Simulation summary

GGA-PBEsol predicts that LiTe₂Y (space group P3m1) has an elastic constant C13 of 17.81 GPa, an elastic constant C33 of 47.90 GPa, an elastic constant C44 of 1.44 GPa and a Poisson's ratio (Voigt–Reuss–Hill average) of 0.384.

HSE06+D3 predicts that CSe (space group Pnma) has a theoretical lowest direct bandgap of 4.315 eV.

MN12-L predicts that Ba2TiNbO6 (space group Fm-3m) (at 6 GPa) has a density of states N(E) averaged over approximately EF ± 0.2 eV of 0.210 states/eV per atom.

r2SCAN+SOC gives FeNiZr₄ (space group P4/mmm) a density of states N(E) averaged over approximately EF ± 0.2 eV of 1.015 states/eV per atom, a highest spin magnetic moment among all atomic sites of 1.788 μ_B and a largest orbital moment magnitude on any atom of 0.029 μ_B.

RPA@r2SCAN predicts that ordered Ba₀.₅Sr₀.₅O₂ (space group Cmmm) (remark: doubtful: the cell and its end members may not have kept one structure) has a mixing energy relative to BaO₂ and SrO₂ in the I4/mmm structure of 35.58 meV atom⁻¹.

HSE predicts that Cu₄In₂La (space group I4/mmm) (lattice fixed to that of LaPd₄In₂) has a theoretical band gap Eg of 0.00 eV.

HSE predicts that GeNbTi (space group I4/mmm) (lattice fixed to that of TiVGe) has a theoretical band gap Eg of 0.00 eV.

PET-OMat-S (machine-learned potential) predicts that Y4ZnSi3 (space group P4/mmm) has a formation energy from the elements of -0.48 eV/atom.

GGA-PBEsol predicts that Mg₃N₆Ti₂Zr (space group C2/m) (remark: doubtful) has a mean electronic dielectric constant ε∞ of 10.70 and a direction-averaged n(0) of 3.272.

HSE predicts that ordered InP₀.₅As₀.₅ (space group R3m) ((0001) in-plane biaxial strain of +2%) has a theoretical lowest direct bandgap of 0.566 eV.

DFT-LDA predicts that NiSe (space group Fm-3m) has a theoretical band gap Eg of 0.00 eV.

r2SCAN+SOC predicts that Al₂GaIr₆Zn₃ (space group Immm) has a density of states N(E) averaged over approximately EF ± 0.4 eV of 0.311 states/eV per atom.